Calculated properties

When IrNi [R-3m] is calculated with MACE-MPA-0 (machine-learned potential), the ΔE<sub>f</sub> is 0.0 eV per atom.
We ran DFT (PBE) on lanthanum aluminum germanide (LaAl<sub>2</sub>Ge<sub>2</sub>) [#164] and found that its ΔE<sub>f</sub> is -0.5 eV per atom.
When LaAsO<sub>3</sub> [#11] is calculated with MACE-MPA-0 (machine-learned potential), the ΔE<sub>f</sub> is -2.6 eV per atom.
We ran PET-OMat-S (machine-learned potential) on intermetallic Fe<sub>2</sub>MnPt<sub>3</sub>Ni<sub>2</sub> [#47] (remark: not the ground state) and found that its ΔE<sub>f</sub> is -0.2 eV per atom.
When strontium tin niobium oxide (Sr<sub>2</sub>SnNbO<sub>6</sub>) [#123] is calculated with optB88-vdW (remark: doubtful: it includes the strain energy of another functional's geometry), the ΔE<sub>f</sub> is -2.8 eV per atom.
We ran r2SCAN meta-GGA on intermetallic Fe<sub>3</sub>Co<sub>2</sub>Ni [#65] (remark: doubtful: it includes the strain energy of another functional's geometry) and found that its ΔE<sub>f</sub> is -0.1 eV per atom.
We ran PET-OMAD-S (machine-learned potential) on Ga2Al3As5 [R3m] and found that its ΔE<sub>f</sub> is -0.4 eV per atom.
We ran PBEsol+D3 on Hg<sub>2</sub>Cd<sub>3</sub>S<sub>3</sub>Se<sub>2</sub> [#160] and found that its ΔE<sub>f</sub> is -0.5 eV per atom.
When Nb4Ni3P8 [P-4m2] is calculated with SevenNet-l3i5 (machine-learned potential), the ΔE<sub>f</sub> is -0.8 eV per atom.
We ran DFT (PBE) on LaPt2Si [R-3m] and found that its ΔE<sub>f</sub> is -1.0 eV per atom.
We ran DFT (PBE) on SnSi3O8 [Pmm2] and found that its ΔE<sub>f</sub> is -2.2 eV per atom.
When vanadium tungsten molybdenum silicide (VWMoSi<sub>6</sub>) [#42] is calculated with AM05 (remark: doubtful: it includes the strain energy of another functional's geometry), the ΔE<sub>f</sub> is -0.6 eV per atom.